## orthorhombic MnFePtNi [Pmmm, #47], +1.5% uniaxial deformation along [100]
LDA results
total magnetic moment per atom: 1.64 μ_B/atom

## orthorhombic TaNb$_2$C$_3$ [Amm2, #38], fixed TaNb$_2$N$_3$ cell
r2SCAN results
N(E) within ~0.2 eV of E$_F$: 0.685 states/eV per atom

## anatase (TiO$_2$), +1.5% [110]/[001] shear strain
GW (G0W0@PBE) results
calculated smallest direct gap: 3.952 eV
experiment: unstrained TiO2 (anatase, I41/amd): smallest direct gap 3.5 eV

## hexagonal NiPd [P$\bar{6}$m2, #187], fixed NiCu cell
r2SCAN results
total magnetic moment per atom: 0.49 μ_B/atom

## LaRu4P12 [Im-3]
PBEsol results
lattice parameter a: 8.037 Å
density: 5.853 g/cm3
average nearest-neighbour interatomic distance: 2.350 Å
min. P–1NN distance: 2.289 Å
longest P bond length in the first coordination shell: 2.344 Å
experiment: a = 8.056 Å (filled skutterudite)

## tetragonal GeSi$_5$ [I$\bar{4}$m2, #119], under biaxial strain of -0.5% in the (110) plane
PBEsol results
remark: without LO-TO splitting
highest Γ-point phonon frequency: 499 cm⁻¹

## EuPtGa4 [P21/m]
PBE+U results
atomic volume: 19.7 Å³ per atom

## TiSiO4 [P2], +3% biaxial strain in the (100) plane
B3LYP results
calculated VBM–CBM gap: 5.80 eV

## tetragonal MoAs$_2$ [I4/mmm, #139]
rev-vdW-DF2 results
N(E) within ~0.2 eV of E$_F$: 0.698 states/eV per atom
avg. Fermi velocity v$_F$: 5.340 10⁵ m/s

## orthorhombic InAlAsBi [Pmm2, #25], under biaxial strain of -1% in the (100) plane
PBEsol+D3 results
atomic volume: 29.3 Å³ per atom

## monoclinic CdZnSSe [Cm, #8], under biaxial strain of -3% in the (010) plane
Stillinger-Weber (force field) results
atomic volume: 22.9 Å³ per atom

## WMoO6 [Amm2]
GW (G0W0@PBE) results
calculated smallest direct gap: 2.592 eV